* magnesium cadmium telluride (Mg3CdTe4) (space group P-43m), silicon on the magnesium site (Si_Mg), ordered alloy: DD-RSH-CAM (remark: spin-orbit coupling matters here, and is left out; a charge may not be stable) transition level above valence band (-1/-2) 3.21 eV, transition level below conduction band (-1/-2) 0.14 eV
* surface-hydroxylated m-HfO2(001) (7.6 OH_br/nm²), C atom (in C7H11HfN; bonded to 3 H and N; one of 2 alike) of the adsorbed product of the step O-H* + O-Hf(C5H5)(NMe2)2* → (O)2Hf(C5H5)(NMe2)* + HNMe2 (earlier: HfCp(NMe2)3 binds at O-H and loses NMe2 as HNMe2), surface coverage 0.95 nm⁻²: r²SCAN ΔSCF on r²SCAN+rVV10 geometries (remark: its lab check passed, but had no case like this; the product may have lower forms) core-level C 1s binding energy (from the vacuum level of the adsorbate-free surface, calibrated to one measured line) 290.25 eV
* HCl* → Cl* + H* elementary step on the (111) facet of CoSi2 (Si termination, 5.4 N/nm² precoverage), cell cross-section 1.12 nm^2: rev-vdW-DF2 (remark: this method missed its lab check on clean surfaces' barriers; the surface itself rearranges; the layer rearranges into a lower form than its reference; an adsorbed state may be short-lived; only a state on top of the layer, and a chemisorbed one may have been missed; counts from the reactant's rearranged layer; may include a further rebuilding of the surface; the layer is metastable) activation barrier from the adsorbed reactant 0.18 eV
* H2O2 adsorbed on bare Pd(111), coverage 0.95 per nm², intact: r²SCAN+rVV10 (remark: this method missed its lab check; at best metastable, as a reacted form is lower in r2SCAN+rVV10) adsorption energy (negative if bound) -0.64 eV
* gaseous MoOF4, name: tetrafluorooxomolybdenum: G0W0@ωB97X-D3(BJ)//ωB97X-D3(BJ) (remark: not checked against measurements) binding energy of occupied level 7 (counted from the highest, with levels of like energy grouped) 18.0 eV, binding energy of occupied level 8 (counted from the highest, with levels of like energy grouped) 18.1 eV, binding energy of occupied level 9 (counted from the highest, with levels of like energy grouped) 18.7 eV, binding energy of occupied level 10 (counted from the highest, with levels of like energy grouped) 30.7 eV, binding energy of occupied level 11 (counted from the highest, with levels of like energy grouped) 36.9 eV, binding energy of occupied level 12 (counted from the highest, with levels of like energy grouped) 37.4 eV
* gaseous Zr(SH), name: (sulfanyl)zirconium: r²SCAN-D4//ωB97X-D3(BJ) (remark: not checked against measurements; a ground state's spin is unsure; the neutral has a lower form; this method's vertical and adiabatic electronic energies are in an impossible order, so at least one is poor) adiabatic electron affinity (the anion is rearranged) 2.55 eV
* C on Ga's site with added H near the interface of Si3N4 on the polar faces of GaN, 0.5 Å into the GaN from interface 1, the Ga face, (0001), of GaN against Si3N4: DFT (r2SCAN) (remark: one site in one model; shallow levels aren't counted; includes a wider rearrangement of the stack) stable charge with the Fermi level at the VBM of GaN 2 e, stable charge with the Fermi level at the CBM of GaN 0.00 e
* β-Si3N4(0001) with 6.0 NH2 and 6.0 NH per nm², band of the Si-N stretch of NH2 bonded to Si (3 modes per cell) at the reacting site before the step N-H* + HfCp(NMe2)3 → N-Hf(C5H5)(NMe2)2* + HNMe2, 1.5 nm² cell: r²SCAN+rVV10 (remark: such values missed their lab check in r2SCAN+rVV10) harmonic wavenumber of the band's lowest mode 833 cm-1, harmonic wavenumber of the band's highest mode 846 cm-1, harmonic wavenumber (as seen by a field normal to the surface) 846 cm-1, harmonic wavenumber (as seen by a field parallel to the surface) 833 cm-1
* gas-phase ligand exchange between MoH(O)2Br and SiH4 to form MoH2(O)2 and SiH3Br: PW6B95-D3(BJ)//ωB97X-D3(BJ) (remark: not checked against measurements) reaction enthalpy at 298 K 73.8 kJ/mol
* Ca+Nb co-substituted ZrO2 with the tetragonal P42/nmc structure (cation-site fractions: 3.12% Ca, 6.25% Nb), fully relaxed, single Zr29Nb2CaO64 SQS: HSE06 on r²SCAN+rVV10 geometries (remark: not checked against measurements) calculated band gap (counting any defect levels) 5.0 eV
* Cu (space group Fm-3m), brittle cleavage along a (100) sheet of Rh solutes occupying Cu lattice sites, 3.92 Rh atoms/nm² (1 per 4 primitive surface cells), charge-neutral supercell, cleaved between atomic layers 1.79 Å apart: r²SCAN+rVV10 on r²SCAN geometries (remark: not checked against measurements) change in the rigid work of separation per Rh atom (from the pure crystal's) 0.41 eV, peak traction (in rigid separation, estimated at r2SCAN's peak opening) 27.3 GPa, relative change in the peak traction (from the pure crystal's, estimated at r2SCAN's peak opening) 8.0 %
* oxygen interstitial (O_i) in amorphous In-Ga oxide with In:Ga = 1:1, q = -1, O bound to Ga (1.94 Å), In (2.05 Å) and In (2.06 Å): DFT (r2SCAN) (remark: a learned potential made the glass) Bader charge of that O -1.27 e
* interstitial O near the interface of amorphous HfO2 on amorphous InGaZn4O7, 4.0 Å into the amorphous InGaZn4O7 from interface 2, bonded to 1 O at charge +2, bonded to 4 Zn at charge -2: hybrid DFT (HSE06) (remark: one site in one model; shallow levels aren't counted) stable charge with the Fermi level at the VBM of amorphous InGaZn4O7 2 e, stable charge with the Fermi level at the CBM of amorphous InGaZn4O7 -2 e
* vacancy-compensated Gd-doped Pca2₁ HfO2, Gd on 6.25% of cation sites and vacancies on 1.56% of O sites, (111) film, -2% biaxial strain, Hf30Gd2O63 SQS cell, homogeneous polarization switching with polar and spacer layers interchanged: DFT (r2SCAN) (remark: the same calculation in r2SCAN+rVV10 missed its lab check; real films switch at far lower fields) intrinsic coercive field from the path's steepest slope (forward) 7.6 MV/cm, intrinsic coercive field from the path's steepest slope (backward) 9.6 MV/cm
* aqueous cleavage of the Ge-Si bond of Ge(OH)-Si at a corner of a ten-atom cage cut from silicon and capped with H, as on a (111) face, with Si elsewhere (a cluster model of SiGe) by HF, 3 further explicit waters, etchant at 1 mol/L, a second alternative to the lowest path found, direct path with no adduct: LC-ωPBE-D3(BJ)/SMD//B3LYP-D4 (remark: this method missed its lab check; rough, as a constrained structure stands in for a saddle; ωB97M-V's barriers for Ge and SiGe are far above those from measured etch rates) Gibbs energy barrier at 25 °C (largest rise from the reactants or any minimum reached first) 175.2 kJ/mol
* tetragonal (P42/nmc) Hf0.5Zr0.5O2 with uncompensated O vacancies on 3.12% of the O sites, ε_xx = ε_yy = -2% referred to the polar phase's (001) plane, this phase's own lowest-energy orientation, one SQS realization, Hf16Zr16O62: DFT-PBEsol (remark: the same calculation in r2SCAN+rVV10 missed its lab check) energy relative to the polar Pca21 film 32.1 meV per formula unit